LDA run on NbOBrI [C2, no. 5], freestanding sheet, 1-layer finished: IP = 5.51 eV
r2SCAN run on EuGe2-type calcium disilicide, neutral vacancy on the Si sublattice (V_Si), 27-atom supercell, Ca-rich conditions (remark: doubtful: it includes the strain energy of another functional's geometry) finished: E_f = 0.60 eV
r2SCAN run on MgZn5O6 [P3m1, no. 156], Al at the Zn position (Al_Zn) (site 2 of 5), 1 in every 15 substituted finished: substitution energy = -2.60 eV
PBEsol run on TiMoN2 [P-6m2, no. 187] finished: density of states N(E) averaged over approximately E_F ± 0.2 eV = 0.343 states/eV per atom, mean magnitude of the group velocity on the Fermi surface = 2.081 10⁵ m/s, modulus of rigidity (Hill average) = 227.2 GPa, VRH Young's modulus = 554.8 GPa, elastic constant C11 = 613.8 GPa, elastic constant C12 = 205.0 GPa